Calculated properties

crystal, symmetry, case, theory, result
Pb3CdZr5, P6_3/mcm, "neutral cadmium-on-lead antisite defect, simulation box of 36 atoms", OFR2, density of states within about 0.4 eV of the Fermi level 0.843 states/eV per atom
Sn3MgO4, C2/m, "two-dimensional (2D) nanosheet, 2-layer", rVV10, cleavage energy 0.44 J/m2
AlPt3Mg2, Cmmm, -, PBEsol, density of states within about 0.4 eV of the Fermi level 0.233 states/eV per atom
AlGa2ZnBa, I-4m2, "neutral barium-site vacancy, simulation box of 25 atoms", r2SCAN, density of states within about 0.4 eV of the Fermi level 0.363 states/eV per atom